Computed values

film of Tl2O(0001) on TbNiSb(110) by r2SCAN+rVV10 => ideal work of separation (W_sep) 0.960 J/m^2, minimum interfacial distance 2.68 Å, interfacial dipole shift 0.122 eV
film of NbTe2(20-1) on KCl(110) by r2SCAN+rVV10 => minimum interfacial distance 3.47 Å, interfacial dipole shift 0.296 eV
InPS4(100) on a TiO2(100) (P4_2/mnm) substrate by r2SCAN+rVV10 with HSE06 band edges => barrier height for holes going from the film to the substrate 0.984 eV, barrier height for electrons going from the substrate to the film 1.08 eV
Al0.1875Ga0.8125N/Al0.5625Ga0.4375N on Al0.1875Ga0.8125N(0001) by HSE06 with spin–orbit coupling (remark: this method failed a lab check: barrier for holes) => barrier height for holes going from the first layer to the second layer 0.251 eV
AgTcO4(001) on a TaON(100) substrate by r2SCAN+rVV10 with HSE06 band edges => barrier height for holes going from the film to the substrate -1.18 eV, barrier height for electrons going from the substrate to the film -1.74 eV
Nb(111)/La2O2Se(0001) interface by r2SCAN+rVV10 with HSE06 band edges (remark: this method failed a lab check: a barrier's change between two metals on one substrate) => barrier height Φ_Bn 0.854 eV, barrier height Φ_Bp 2.41 eV
HfSi deposited on BAs(110) by r2SCAN with HSE06 band edges (remark: this method failed a lab check: a barrier's change between two contacts on one III–V crystal; this method failed a lab check: a barrier's change between two nitrides or other such compounds on Si or Ge) => barrier height Φ_Bn 1.45 eV, barrier height Φ_Bp 0.309 eV
Im-3m Nb(110) on I23 Bi12GeO20(110) by r2SCAN+rVV10 => minimum interfacial distance 1.95 Å, interfacial dipole shift 0.927 eV
TbN(100) on a triclinic HfZrO4(101) [baddeleyite (-101)] substrate by r2SCAN+rVV10 with HSE06 band edges (remark: 4f levels left out) => barrier height for holes going from the film to the substrate 2.72 eV, barrier height for electrons going from the substrate to the film -1.92 eV
Sb on amorphous Al2O3 by DFT-r2SCAN (remark: a learned potential made the glass) => vacuum work function of the separated metal slab 4.32 eV, unrelaxed W_sep 0.260 J/m^2
CoSi2(111)/monoclinic HfO2(10-1) interface by r2SCAN+rVV10 with HSE06 band edges (remark: this method failed a lab check: a barrier's change between two metals on one substrate) => barrier height Φ_Bn 1.68 eV, barrier height Φ_Bp 3.98 eV
film of NiSb(10-11) on Cu2SiSe3(010) by r2SCAN+rVV10 => minimum interfacial distance 2.24 Å, interfacial dipole shift -0.332 eV
film of ZnTe(100) on ZnGa2Te4(100) by r2SCAN+rVV10 => ideal work of separation (W_sep) 0.306 J/m^2, minimum interfacial distance 2.75 Å, interfacial dipole shift 0.870 eV
ThO2(110) on a BaSnO3(110) substrate by r2SCAN+rVV10 with HSE06 band edges => barrier height for holes going from the film to the substrate 0.282 eV, barrier height for electrons going from the substrate to the film 3.73 eV
double perovskite Ba2YSbO6 by DFT-HSE06 => calculated band-gap energy 5.73 eV
BeS(110) on a WSe2(0001) substrate, coincidence cell 2 by r2SCAN+rVV10 with HSE06 band edges => barrier height for holes going from the film to the substrate -1.93 eV, barrier height for electrons going from the substrate to the film 0.735 eV